Computed values

- bare m-HfO2(-111) surface, ordered monolayer of the phosphonic acid C8H19O3P (R-PO(OH)2 → RPO3H* + H*, R = octyl, H* on a surface anion), surface density 4.58 molecules per nm², 2 in each cell: BEEF-vdW on rev-vdW-DF2 geometries (remark: not checked against measurements; a proton has passed between the heads, so the equation gives their average form) reaction energy per molecule (from the uncoated surface and the gas, negative if favourable) -2.45 eV